Formula	Space group	Method	m_e* [m0]
Mg₃Be₂CdTe₆	Cm, no. 8	TPSS	0.18